Calculated properties

formula & symmetry & case & theory & volume [Å³/atom] \\
\hline
AlB$_{2}$N$_{3}$ & Cm & (001) in-plane biaxial strain of +2.4% & rev-vdW-DF2 & 9.2 \\